Tl2TeO3 [C2/m]; DFT (PBE); electron effective mass 0.59 m0
CdGeO2 [P4mm], at 1 GPa; rev-vdW-DF2 (remark: doubtful: it relaxed to a cell whose proportions differ from the given one's by over 8%); electron effective mass 0.53 m0
LiGeNbO5 [Pnma], -0.5% uniaxial strain along [100]; DFT (PBE) (remark: doubtful); electron effective mass 1.83 m0
ordered W0.5Mo0.5O2 [Cm], at 4.5 GPa; r2SCAN meta-GGA (remark: doubtful); electron effective mass 0.64 m0
TaPb2ScO6 [Pmm2]; DFT (PBE); electron effective mass 0.32 m0
orthorhombic Ag2SO4 [Fddd]; PBE+D3; electron effective mass 0.46 m0
Ag2CO3 [P6_3/mmc], on the lattice of Na2CO3; mBJ; electron effective mass 0.56 m0
MgTiO3 [P4mm]; optB88-vdW (remark: doubtful); electron effective mass 1.00 m0